Computed values

At the HSE06 on r2SCAN geometries level, an H atom (no metal; nearest O at 2.91 and 3.33 Å; H at 0.747 Å) at an O vacancy with two H 3.0 Å away (charge +1; as H2; the missing O was bonded to 1 Ga and 2 Zn; the metals nearest to the vacant site are Ga at 1.8 Å, Zn at 2.6 Å, Zn at 2.8 Å, In at 3.1 Å and Ga at 3.7 Å) in underdense amorphous InGaZnO4 of density 4.75 g/cm³ (remark: not checked against measurements; a learned potential made the glass; the structure isn't a minimum in HSE06; this form is never the stable one in HSE06) shows a ¹H isotropic hyperfine coupling constant of 2.6 MHz, a principal ¹H hyperfine coupling constant of least magnitude of 1.0 MHz, a second-strongest principal hyperfine coupling to the hydrogen-1 nucleus of 1.5 MHz and a strongest principal hyperfine coupling to the hydrogen-1 nucleus of 5.3 MHz.